β-Si3N4(0001) with 6.0 NH2 and 6.0 NH per nm², band of the rock of CH3 bonded to O (2 modes per cell) at the reacting site after the step N-H* + Hf(MeCp)2Me(OMe) → N-Hf(MeCp)2(OMe)* + CH4, 1.5 nm² cell
functional: r²SCAN+rVV10
remark: not checked against measurements; the product may have lower forms
infrared intensity (per cell, field normal to the surface): 0.0 km/mol

α-cristobalite SiO2(101) with 4.9 NH2 per nm², band of the antisymmetric N-H stretch of weakly hydrogen-bonded NH2 bonded to Si (7 modes per cell) at the reacting site before the step N-H* + HfCl4 → N-HfCl3* + HCl, 1.6 nm² cell
functional: DFT-PBEsol
remark: not checked against measurements; one of several forms of this termination; rough, from few k-points
infrared intensity (per cell, summed over both in-plane directions): 250 km/mol

Si(001)-2×1 with all other surface sites capped by H, band of the symmetric Si-H stretch of SiH2 bonded to Cl and Sn (one mode per cell) at the reacting site after the step SiH2Cl2(g) → SiH2Cl* + Cl* (at the two atoms of one dimer (bare Si and bare Sn)), cell area 2.4 nm²
functional: DFT-PBEsol
remark: not checked against measurements; the product may have lower forms
infrared intensity (per cell, field normal to the surface): 8.3 km/mol

H-covered 4H-SiC(0001), band of the bend of SiH bonded to three C (2 modes per cell) at the reacting site before the step SiH3(g) + H* → SiH4(g) (at a surface Si atom), cell area 1.0 nm²
functional: DFT-PBEsol
remark: not checked against measurements; less sure, as it couples to atoms that were held; rough, from few k-points
infrared intensity (per cell, summed over both in-plane directions): 710 km/mol

AlN(0001), with OH on three in four of the top Al atoms and H2O on the rest, band of the O-H stretch of hydrogen-bonded OH2 bonded to Al (the 2nd highest in wavenumber of 6 such; one mode per cell), 1.0 nm² cell
functional: rev-vdW-DF2
remark: not checked against measurements; the slab has an unscreened polarization field
infrared intensity (per cell, field normal to the surface): 4.8 km/mol

otherwise H-covered Ge(110), band of the bend of GeH bonded to three Ge (2 modes per cell) at the reacting site before the step SiH3CH3(g) → SiH2CH3* + H* (at two bonded surface atoms (bare Ge and bare Ge)), 1.4 nm² cell
functional: DFT-PBEsol
remark: not checked against measurements
infrared intensity (per cell, field normal to the surface): 1.2 km/mol

hydroxylated α-Al2O3(0001) slab bearing 15.3 bridging OH per square nanometer of surface, band of the umbrella of CH3 bonded to Si (3 modes per cell) at the reacting site after the step O-H* + SiMe3Cl → O-SiMe3* + HCl, cell area 1.4 nm²
functional: DFT-PBEsol
remark: not checked against measurements; the product may have lower forms
infrared intensity (per cell, field normal to the surface): 35 km/mol

hydroxylated m-HfO2(-111) (2.3 terminal OH and 2.3 μ-OH per nm²), band of the antisymmetric C-F stretch of CF bonded to C and two F (mixed with the skeletal bend at C bonded to C and three F; the lower in wavenumber of 2 such; one mode per cell) at the reacting site after the step OH* + CF3COOH → O2CCF3* + H2O, cell area 1.3 nm²
functional: r²SCAN+rVV10
remark: not checked against measurements; the product may have lower forms
infrared intensity (per cell, field normal to the surface): 6.4 km/mol